Calculations on Mg₂TaN₃ [#64] with WC yield an electron effective mass m* of 0.38 m0.
Calculations on YSb2O4Cl [P4/mmm] with r²SCAN yield an electron effective mass m* of 0.28 m0.
Calculations on ordered In₀.₇₅Ga₀.₂₅S [#156] with r2SCAN+D3(BJ) yield an electron effective mass m* of 0.19 m0.
With BEEF-vdW, we obtain for SiSn [I-4] (+1.6% biaxial strain in the (001) plane) (remark: doubtful: the gap is so narrow that the bands may be inverted) an electron effective mass m* of 0.02 m0.